Calculated properties

At the r2SCAN+U level, rhombohedral EuNpO₄ (europium neptunium oxide) (space group R3̄m) shows a number of 5d electrons per europium atom in filled states of 1.1, a centre of gravity of the occupied Eu 5d states with respect to the Fermi energy of -3.91 eV, a number of 4f electrons per europium atom in filled states of 6.3, a centre of gravity of the occupied Eu 4f states with respect to the Fermi energy of -1.47 eV, a number of 6d electrons per neptunium atom in filled states of 1.5 and a centre of gravity of the occupied Np 6d states with respect to the Fermi energy of -4.36 eV.
At the r2SCAN+rVV10 level, trigonal Sn₂GeBr₆ (space group P3̄m1) shows a number of 5s electrons per tin atom in filled states of 2.0, a VBM-referenced center of mass of the occupied Sn 5s partial DOS of -4.95 eV, a number of 5p electrons per tin atom in filled states of 1.5, a number of 4s electrons per germanium atom in filled states of 2.0, a VBM-referenced center of mass of the occupied Ge 4s partial DOS of -6.43 eV and a number of 4p electrons per germanium atom in filled states of 1.6.
At the r²SCAN level, tetragonal intermetallic Sc₄MoAl₃ (space group I4/mmm) shows a number of 3d electrons per scandium atom in filled states of 1.9, a centre of gravity of the occupied Sc 3d states with respect to the Fermi energy of -1.36 eV, a number of 4d electrons per molybdenum atom in filled states of 5.6, a centre of gravity of the occupied Mo 4d states with respect to the Fermi energy of -0.96 eV, a number of 3p electrons per aluminum atom in filled states of 2.5 and a centre of gravity of the occupied Al 3p states with respect to the Fermi energy of -2.02 eV.
At the r²SCAN level, orthorhombic intermetallic CuZnIn₂ (space group Amm2) shows a number of 3d electrons per copper atom in filled states of 9.7, a centre of gravity of the occupied Cu 3d states with respect to the Fermi energy of -3.35 eV, a number of 3d electrons per zinc atom in filled states of 9.9, a centre of gravity of the occupied Zn 3d states with respect to the Fermi energy of -7.87 eV, a number of 5s electrons per indium atom in filled states of 1.4 and a centre of gravity of the occupied In 5s states with respect to the Fermi energy of -5.14 eV.
According to r²SCAN, tetragonal Mo₅Ge₃ (molybdenum germanide) (space group I4/mcm) has a number of 4d electrons per molybdenum atom in filled states of 5.3, a centre of gravity of the occupied Mo 4d states with respect to the Fermi energy of -2.99 eV, a number of 4s electrons per germanium atom in filled states of 1.2, a centre of gravity of the occupied Ge 4s states with respect to the Fermi energy of -10.25 eV, a number of 4p electrons per germanium atom in filled states of 2.8 and a centre of gravity of the occupied Ge 4p states with respect to the Fermi energy of -4.57 eV.
At the r²SCAN level, Y2NiPt4Si3 (space group P-4m2) shows a number of 3p electrons per silicon atom in filled states of 3.0 and a centre of gravity of the occupied Si 3p states with respect to the Fermi energy of -4.28 eV.
According to r²SCAN, tetragonal intermetallic Zn₂InGa₂ (space group I4/mmm) has a number of 3d electrons per zinc atom in filled states of 9.9, a centre of gravity of the occupied Zn 3d states with respect to the Fermi energy of -7.79 eV, a number of 5s electrons per indium atom in filled states of 1.6, a centre of gravity of the occupied In 5s states with respect to the Fermi energy of -4.48 eV, a number of 5p electrons per indium atom in filled states of 2.0 and a centre of gravity of the occupied In 5p states with respect to the Fermi energy of -3.56 eV.
At the r2SCAN+rVV10 level, C13H11N3O7 (space group P21) shows a number of 2p electrons per carbon atom in filled states of 2.6, a VBM-referenced center of mass of the occupied C 2p partial DOS of -4.97 eV, a number of 1s electrons per hydrogen atom in filled states of 0.6, a VBM-referenced center of mass of the occupied H 1s partial DOS of -6.35 eV, a number of 2p electrons per oxygen atom in filled states of 4.5 and a VBM-referenced center of mass of the occupied O 2p partial DOS of -3.76 eV.
According to r²SCAN, orthorhombic intermetallic Nb₁₂Zn₃Sn (space group Pmmm) has a number of 4d electrons per niobium atom in filled states of 4.4, a centre of gravity of the occupied Nb 4d states with respect to the Fermi energy of -1.87 eV, a number of 3d electrons per zinc atom in filled states of 9.9, a centre of gravity of the occupied Zn 3d states with respect to the Fermi energy of -7.07 eV, a number of 5s electrons per tin atom in filled states of 1.2 and a centre of gravity of the occupied Sn 5s states with respect to the Fermi energy of -8.54 eV.
At the r²SCAN level, tetragonal LaNiPtSb₂ (lanthanum nickel platinum antimonide) (space group P4/nmm) shows a number of 5d electrons per lanthanum atom in filled states of 2.2, a centre of gravity of the occupied La 5d states with respect to the Fermi energy of -2.88 eV, a number of 4f electrons per lanthanum atom in filled states of 0.2, a centre of gravity of the occupied La 4f states with respect to the Fermi energy of -1.91 eV, a number of 3d electrons per nickel atom in filled states of 8.9 and a centre of gravity of the occupied Ni 3d states with respect to the Fermi energy of -2.19 eV.
According to r2SCAN+U, triclinic K₂Cu₃Se₄O₁₂ (space group P1̄) has a number of 2p electrons per oxygen atom in filled states of 5.0 and a VBM-referenced center of mass of the occupied O 2p partial DOS of -2.86 eV.
At the r²SCAN level, monoclinic intermetallic RhIr₂Sn₄ (space group C2/m) shows a number of 5p electrons per tin atom in filled states of 2.4 and a centre of gravity of the occupied Sn 5p states with respect to the Fermi energy of -3.26 eV.
According to r2SCAN+U+rVV10, (NH4)2Fe3(P2O7)2·2H2O (space group P21/c) has a number of 2p electrons per nitrogen atom in filled states of 4.2, a VBM-referenced center of mass of the occupied N 2p partial DOS of -8.94 eV, a number of 1s electrons per hydrogen atom in filled states of 0.4, a VBM-referenced center of mass of the occupied H 1s partial DOS of -9.17 eV, a number of 3d electrons per iron atom in filled states of 6.2 and a VBM-referenced center of mass of the occupied Fe 3d partial DOS of -3.36 eV.
According to r²SCAN, rhombohedral intermetallic Ga₇Sn₆ (space group R3̄m) has a number of 5p electrons per tin atom in filled states of 2.2 and a centre of gravity of the occupied Sn 5p states with respect to the Fermi energy of -3.21 eV.
At the r2SCAN+rVV10 level, hexagonal MgTe (magnesium telluride) (space group P6₃/m) shows a number of 5s electrons per tellurium atom in filled states of 1.9, a VBM-referenced center of mass of the occupied Te 5s partial DOS of -9.81 eV, a number of 5p electrons per tellurium atom in filled states of 5.3 and a VBM-referenced center of mass of the occupied Te 5p partial DOS of -1.28 eV.
At the r2SCAN+rVV10 level, tetragonal BiIn₃Te₂ (bismuth indium telluride) (space group I4/mmm) shows a number of 5p electrons per indium atom in filled states of 1.6, a number of 5s electrons per tellurium atom in filled states of 1.7, a centre of gravity of the occupied Te 5s states with respect to the Fermi energy of -11.55 eV, a number of 5p electrons per tellurium atom in filled states of 4.3 and a centre of gravity of the occupied Te 5p states with respect to the Fermi energy of -3.18 eV.
According to r²SCAN, tetragonal intermetallic Sr₂AgAu₄Al₃ (space group P4̄m2) has a number of 4d electrons per silver atom in filled states of 9.9, a centre of gravity of the occupied Ag 4d states with respect to the Fermi energy of -4.83 eV, a number of 5d electrons per gold atom in filled states of 9.7, a centre of gravity of the occupied Au 5d states with respect to the Fermi energy of -5.18 eV, a number of 3p electrons per aluminum atom in filled states of 2.6 and a centre of gravity of the occupied Al 3p states with respect to the Fermi energy of -2.96 eV.
At the r²SCAN level, cubic intermetallic Ba₃SrAu₄ (space group Im3̄m) shows a number of 5p electrons per barium atom in filled states of 6.0, a centre of gravity of the occupied Ba 5p states with respect to the Fermi energy of -14.28 eV, a number of 5d electrons per gold atom in filled states of 9.9 and a centre of gravity of the occupied Au 5d states with respect to the Fermi energy of -4.58 eV.
According to r2SCAN+U, tetragonal Ba₃CrO₅ (barium chromium oxide) (space group I4/mcm) has a number of 5p electrons per barium atom in filled states of 5.9, a VBM-referenced center of mass of the occupied Ba 5p partial DOS of -12.14 eV, a number of 3d electrons per chromium atom in filled states of 4.0, a VBM-referenced center of mass of the occupied Cr 3d partial DOS of -3.66 eV, a number of 2p electrons per oxygen atom in filled states of 5.1 and a VBM-referenced center of mass of the occupied O 2p partial DOS of -3.10 eV.
According to r²SCAN, monoclinic La₂CoGe (lanthanum cobalt germanide) (space group P2₁/m) has a number of 4s electrons per germanium atom in filled states of 1.4, a centre of gravity of the occupied Ge 4s states with respect to the Fermi energy of -8.17 eV, a number of 4p electrons per germanium atom in filled states of 3.0 and a centre of gravity of the occupied Ge 4p states with respect to the Fermi energy of -1.99 eV.
According to r²SCAN, orthorhombic intermetallic La₃Pd₂Ag₃ (space group Cmcm) has a number of 5d electrons per lanthanum atom in filled states of 2.2, a centre of gravity of the occupied La 5d states with respect to the Fermi energy of -2.09 eV, a number of 4f electrons per lanthanum atom in filled states of 0.2, a centre of gravity of the occupied La 4f states with respect to the Fermi energy of -2.21 eV, a number of 4d electrons per palladium atom in filled states of 9.3 and a centre of gravity of the occupied Pd 4d states with respect to the Fermi energy of -3.10 eV.
According to r2SCAN+rVV10, triclinic C₁₇H₁₆O₃S (space group P1̄) has a number of 3p electrons per sulfur atom in filled states of 1.7 and a VBM-referenced center of mass of the occupied S 3p partial DOS of -7.71 eV.
At the r²SCAN level, DyMoO4F (space group P21/c) shows a number of 2p electrons per fluorine atom in filled states of 5.6 and a VBM-referenced center of mass of the occupied F 2p partial DOS of -2.40 eV.
According to r²SCAN, tetragonal Cu₂SrBaSe₂F₂ (space group P4mm) has a number of 2p electrons per fluorine atom in filled states of 5.7 and a VBM-referenced center of mass of the occupied F 2p partial DOS of -5.89 eV.
According to r2SCAN+U+rVV10, CuBr2 (space group C2/m) has a number of 3d electrons per copper atom in filled states of 9.5, a VBM-referenced center of mass of the occupied Cu 3d partial DOS of -3.44 eV, a number of 4p electrons per bromine atom in filled states of 5.4 and a VBM-referenced center of mass of the occupied Br 4p partial DOS of -2.22 eV.
At the r2SCAN+U level, monoclinic NaLi₂NiCO₇P (space group P2₁) shows a number of 3d electrons per nickel atom in filled states of 8.2, a VBM-referenced center of mass of the occupied Ni 3d partial DOS of -2.29 eV, a number of 2p electrons per carbon atom in filled states of 1.4, a VBM-referenced center of mass of the occupied C 2p partial DOS of -6.08 eV, a number of 3p electrons per phosphorus atom in filled states of 1.1 and a VBM-referenced center of mass of the occupied P 3p partial DOS of -5.33 eV.
At the r²SCAN level, tetragonal IrSrSiN (space group P4/nmm) shows a number of 5d electrons per iridium atom in filled states of 8.2, a centre of gravity of the occupied Ir 5d states with respect to the Fermi energy of -3.47 eV, a number of 3p electrons per silicon atom in filled states of 2.3, a centre of gravity of the occupied Si 3p states with respect to the Fermi energy of -4.86 eV, a number of 2p electrons per nitrogen atom in filled states of 4.6 and a centre of gravity of the occupied N 2p states with respect to the Fermi energy of -2.84 eV.
At the r2SCAN+rVV10 level, C4H4CaO6 (space group C2/c) shows a number of 1s electrons per hydrogen atom in filled states of 0.5, a VBM-referenced center of mass of the occupied H 1s partial DOS of -5.93 eV, a number of 2p electrons per carbon atom in filled states of 2.2, a VBM-referenced center of mass of the occupied C 2p partial DOS of -5.77 eV, a number of 2p electrons per oxygen atom in filled states of 4.8 and a VBM-referenced center of mass of the occupied O 2p partial DOS of -3.27 eV.
According to r²SCAN, tetragonal La₂NbIr₄Ge₃ (lanthanum niobium iridium germanide) (space group P4̄m2) has a number of 5d electrons per lanthanum atom in filled states of 2.2, a centre of gravity of the occupied La 5d states with respect to the Fermi energy of -2.70 eV, a number of 4f electrons per lanthanum atom in filled states of 0.2, a centre of gravity of the occupied La 4f states with respect to the Fermi energy of -2.05 eV, a number of 4d electrons per niobium atom in filled states of 4.2 and a centre of gravity of the occupied Nb 4d states with respect to the Fermi energy of -2.81 eV.
At the r2SCAN+rVV10 level, triclinic C₂₈H₃₈Cl₂Cu₂N₂P₂PtS₂ (space group P1̄) shows a number of 3p electrons per sulfur atom in filled states of 3.8, a VBM-referenced center of mass of the occupied S 3p partial DOS of -3.24 eV, a number of 3p electrons per chlorine atom in filled states of 5.6 and a VBM-referenced center of mass of the occupied Cl 3p partial DOS of -3.36 eV.
At the r2SCAN+U level, CuCrTeO6 (space group P42nm) shows a number of 5p electrons per tellurium atom in filled states of 1.2, a centre of gravity of the occupied Te 5p states with respect to the Fermi energy of -6.54 eV, a number of 2p electrons per oxygen atom in filled states of 5.0 and a centre of gravity of the occupied O 2p states with respect to the Fermi energy of -3.68 eV.
At the r2SCAN+rVV10 level, monoclinic MgGeF₆·6H₂O (space group P2₁/c) shows a number of 4s electrons per germanium atom in filled states of 0.5, a VBM-referenced center of mass of the occupied Ge 4s partial DOS of -7.77 eV, a number of 4p electrons per germanium atom in filled states of 0.7, a VBM-referenced center of mass of the occupied Ge 4p partial DOS of -4.76 eV, a number of 2p electrons per oxygen atom in filled states of 5.1 and a VBM-referenced center of mass of the occupied O 2p partial DOS of -2.75 eV.